Calculated properties

Within Meep, on r2SCAN, Mg2Ga5 [#139] is found to have a wire-grid PER at 193 nm of 4.5 dB and a wire-grid transmission for the passed polarisation at 193 nm of 27 %.
Within Meep, on r2SCAN+rVV10, In5Se8 [F-43m] is found to have a wire-grid PER at 193 nm of 23.6 dB and a wire-grid transmission for the passed polarisation at 193 nm of 29 %.
Within Meep, on r2SCAN, Y6GaSi2 [#189] is found to have a wire-grid PER at 193 nm of 18.3 dB and a wire-grid transmission for the passed polarisation at 193 nm of 28 %.
PbMg2O4 [#55] was studied in Meep, on r2SCAN with the gap of HSE06, where its wire-grid PER at 193 nm equals 13.8 dB and its wire-grid transmission for the passed polarisation at 193 nm equals 45 %.
trigonal Se [P3121] was studied in Meep, on r2SCAN with the gap of HSE06, where its wire-grid PER at 193 nm equals 20.7 dB and its wire-grid transmission for the passed polarisation at 193 nm equals 29 %.
Within an index that was given by hand, spinel zinc manganite (gap: HSE06, wavelength: 193, period: 100, width: 30, height: 225) (remark: with an index that was given by hand) is found to have a wire-grid PER at 193 nm of 59.1 dB, a wire-grid transmission for the passed polarisation at 193 nm of 15 %, an index of refraction of the film at 193 nm of 2.16 and a film extinction coefficient at 193 nm of 1.22.
half-Heusler ScPtSb [#216] was studied in Meep, on r2SCAN+rVV10 with the gap of HSE06, where its wire-grid PER at 193 nm equals 25.1 dB and its wire-grid transmission for the passed polarisation at 193 nm equals 32 %.
Within Meep, on r2SCAN, LaPd2Ga3 [#191] is found to have a wire-grid PER at 193 nm of 18.7 dB and a wire-grid transmission for the passed polarisation at 193 nm of 30 %.
Within Meep, on r2SCAN+U, NiV11O18 [#1] is found to have a wire-grid PER at 193 nm of 37.1 dB and a wire-grid transmission for the passed polarisation at 193 nm of 22 %.
Fe8Al2Si [#12] was studied in Meep, on r2SCAN, where its wire-grid PER at 193 nm equals 26.3 dB and its wire-grid transmission for the passed polarisation at 193 nm equals 28 %.
Within Meep, on r2SCAN with the gap of HSE06, monticellite (calcium magnesium orthosilicate) [#62] is found to have a wire-grid PER at 193 nm of 0.0 dB and a wire-grid transmission for the passed polarisation at 193 nm of 96 %.
Within Meep, on r2SCAN with the gap of HSE06, strontium orthostannate (Sr2SnO4) [#55] is found to have a wire-grid PER at 193 nm of 9.3 dB and a wire-grid transmission for the passed polarisation at 193 nm of 57 %.